Ir(111) (clean surface), C atom (bonded to H and 2 C, and to Ir of the surface; C-C 1.48 to 1.51 Å, C-surface Ir 2.10 Å; one of 2 alike) of intact adsorbed (1,3-cyclohexadiene)(methylcyclopentadienyl)iridium, surface coverage 0.98 nm⁻²
functional: r2SCAN ΔSCF on r2SCAN+rVV10 geometries
remark: not checked against measurements; partly dissociated, with a bond stretched by over 18%
core-level C 1s binding-energy shift (relative to C bonded to H, 2 C and Ir in gaseous Ir(MeCp)(chd), C-C 1.42 to 1.43 Å, C-Ir 2.27 Å, after adding the adsorbate-free surface's work function): -0.95 eV
initial-state part of the C 1s shift (relative to C bonded to H, 2 C and Ir in gaseous Ir(MeCp)(chd), C-C 1.42 to 1.43 Å, C-Ir 2.27 Å, after adding the adsorbate-free surface's work function): 1.37 eV
final-state (screening) part of the C 1s shift (relative to C bonded to H, 2 C and Ir in gaseous Ir(MeCp)(chd), C-C 1.42 to 1.43 Å, C-Ir 2.27 Å, after adding the adsorbate-free surface's work function): -2.32 eV

Pd(111) (clean surface), C atom (in CH3Ga; bonded to 3 H and Ga) of reacted GaMe3 (split into CH3Ga (on Pd) and 2 × CH3 (on Pd)), surface coverage 0.95 nm⁻²
functional: r2SCAN ΔSCF on r2SCAN+rVV10 geometries
remark: not checked against measurements; other products may be lower
E_B(C 1s) + Φ(adsorbate-free surface) − E_B(C 1s, C bonded to 3 H and Ga in gas-phase GaMe3): -0.74 eV
initial-state part of the C 1s shift (relative to C bonded to 3 H and Ga in gaseous GaMe3, after adding the adsorbate-free surface's work function): 1.51 eV
final-state (screening) part of the C 1s shift (relative to C bonded to 3 H and Ga in gaseous GaMe3, after adding the adsorbate-free surface's work function): -2.25 eV